Calculated properties

regular Si atom (as a self-trapping site) near the interface of monoclinic HfO2(001) on amorphous SiO2, 4-coordinated site (all O) in amorphous SiO2, 0.6 Å away from interface 1 by HSE06 hybrid DFT (remark: one site in one model; a metastable level; includes a wider rearrangement of the stack; the carrier is trapped on other atoms nearby; this method missed its lab check; includes rebonding) => optical charge-transition level (-2 → -1) above EV of m-HfO2 2.29 eV, Franck-Condon relaxation energy in charge state -1 after the vertical transition from -2 2.46 eV, ΔQ (-1/-2) 17.2 amu^½ Å
amorphous InGaZnO_x (In/Ga/Zn molar ratio 1/1/2), Zn atom (bonded to 4 O; 2.26 Å from the defect) at an O vacancy (charge 0; the missing O was bonded to 1 In, 1 Ga and 2 Zn; nearest metals Zn at 1.6 Å, In at 1.9 Å, Zn at 2.3 Å, Ga at 2.5 Å and Zn at 3.2 Å) by LAK on r2SCAN geometries (remark: such values missed their lab check; a learned potential made the glass; it may ionize in a larger cell; includes a lasting rearrangement of the glass) => electric quadrupole interaction constant C_Q(⁶⁷Zn) 26.6 MHz
low-density a-InGaZnO4 model with ρ = 4.75 g·cm⁻³, O atom (bonded to 2 In and 1 Ga; 2.86 Å from the defect) at an O vacancy (charge 0; the missing O was bonded to 2 In and 1 Ga; nearest metals In at 1.7 Å, Ga at 1.7 Å, In at 1.8 Å, Zn at 3.4 Å and In at 3.8 Å) by r2SCAN meta-GGA (remark: not checked against measurements; a learned potential made the glass; with the core hole its sign may differ) => initial-state O 1s binding energy relative to the average for oxygen in the defect-free film 0.28 eV, initial-state chemical shift of the O 1s XPS binding energy from the same atom's defect-free value 0.09 eV
CH2CHCCH2 adsorbed on Ru(10-15) by r2SCAN+rVV10//rev-vdW-DF2 (remark: the same calculation in rev-vdW-DF2 missed its lab check) => formation energy with CH4(g) and H2(g) as reference states 2.74 eV
NiSi(010) (MnP structure type) with a single Ti atom adsorbed per surface supercell, surface unit cell of area 114 Å² by r2SCAN meta-GGA => mean Ni-Ti bond length between added atoms and substrate 2.72 Å, mean Si-Ti bond length between added atoms and substrate 2.65 Å
the aqueous cleavage of the Si-N bond of SiF3-N(SiH3)2 (a cluster model of silicon nitride) by HO2⁻ (keeping its O-O bond), 3 further explicit waters, etchant at 1 mol/L, associative path by PBE0-D3(BJ)/SMD//B3LYP-D4 (remark: this method missed its lab check) => ΔG(TS4) vs. separated reactants (Si–N cleavage, 25 °C) -33.6 kJ mol⁻¹, G(product complex) − G(separated reactants) at 25 °C -72.2 kJ mol⁻¹
aqueous-phase [Fe(C3H7NO2)(OH)(H2O)4]2+, octahedral, sextet, ligand bound by 1 carboxyl O, protonated at amine N; ligand, in any protonation state: L-alaninate by ωB97M-V/SMD//B3LYP-D4 with no outer waters => IAO-derived charge on the iron atom 1.91 e, intrinsic atomic orbital charge on the L-alaninate ligand 0.27 e, mean IAO partial charge on the H₂O ligands 0.10 e, q_IAO(OH ligand) -0.57 e, charge of the most positive hydrogen atom in the intrinsic atomic orbital basis 0.444 e, spin population on Fe 4.31
OsSi [Pm-3m] by r2SCAN meta-GGA (remark: not checked against measurements) => specific Sharvin conductance, (001) plane 0.441 ×10¹⁵ S/m², specific Sharvin conductance, (110) plane 0.469 ×10¹⁵ S/m², specific Sharvin conductance, (111) plane 0.483 ×10¹⁵ S/m², ballistic conductance per area, mean over all planes 0.466 ×10¹⁵ S/m²
two-atom system of uncharged Ne and Pt in free space, lowest-energy electronic solution found, head-on encounter, energy as ECM by scalar-relativistic ωB97M-V (remark: not checked against measurements; lacks spin-orbit coupling, which matters here) => apsis of the collision at 1 eV 1.992 Å, apsis of the collision at 3 eV 1.701 Å, apsis of the collision at 10 eV 1.444 Å, apsis of the collision at 30 eV 1.220 Å, apsis of the collision at 100 eV 0.970 Å
Cl adsorbed on clean Pt(111), coverage 7.5 nm⁻², cell area 0.80 nm² by r2SCAN+rVV10 (remark: from a provisional projection; r2SCAN+rVV10's magnetism here may be an artefact) => ⟨ICOHP⟩ of Cl–Pt bonds, added Cl bound to 2 Pt -2.09 eV, mean Cl-Pt bond order (ICOBI) for added Cl bonded to 2 Pt 0.31
Pt_i in amorphous Ta4N5, optimized from starting points in the largest free-volume pockets, avg. over sites by PBEsol on r2SCAN geometries (remark: the same calculation in r2SCAN missed its lab check; a learned potential made the glass; other atoms move most in some hops; some hops end in hardly any well; single hops understate the barrier to diffusion) => energy barrier of the most facile single hop 1.46 eV, insertion energy at the transition state of the easiest hop, with respect to bulk Pt 1.57 eV
gas-phase reaction AsH(OH)⁻ → As(OH)⁻ + H by ωB97M-V//ωB97X-D3(BJ) (remark: not checked against measurements) => energy change on dissociation at 0 K 2.94 eV
AlN(0001) surface with 3/4 of the topmost Al atoms terminated by NH2 and the remaining 1/4 by NH3, F atom (bonded to Al of the surface; accepting 2 H bonds from N) of reacted HF (split into F (on Al) and H (on N)), 1.00 nm⁻² coverage by PBEsol ΔSCF on r2SCAN+rVV10 geometries (remark: its lab check passed, but had no case like this; the slab has an unscreened polarization field; the slab's own field lowers the top's lines by roughly 0.55 eV against the substrate's; other products may be lower) => F 1s BE (vs. E_vac of the adsorbate-free surface, one-point calibration to experiment) 688.91 eV
wurtzite AlN with 25% Mg and 25% Ge on the cation sublattice, unstressed single-domain crystal, disorder represented by a single Al24Mg12Ge12N48 quasirandom cell by r2SCAN+rVV10 => frozen-ion piezoelectric constant e33 -0.49 C/m², ion-relaxation contribution to e33 1.76 C/m², frozen-ion elastic constant C33 432 GPa
H/ZnO(10-10) (wurtzite, 4.5 H nm⁻² on the clean surface), reaction H(g) → H(surface), cell area 1.34 nm² by rev-vdW-DF2//r2SCAN+rVV10 (remark: not checked against measurements) => mean ΔE_rxn from zero up to this coverage -2.67 eV
zincblende GeSi, nearest-neighbor Vac_Ge–F_i pair, an ordered alloy, charge -2, spin 1/2, about Cs symmetry, nucleus: Si with 1 F at 1.62 Å and 3 Si at 2.33 to 2.34 Å, part of the defect, 4.12 Å from the atom with the most spin by HSE06 hybrid DFT (remark: the isotropic part lacks core polarization) => isotropic hyperfine interaction with the ²⁹Si nucleus -0.38 MHz, ²⁹Si anisotropic hyperfine parameter b (with A∥ = a + 2b) -0.43 MHz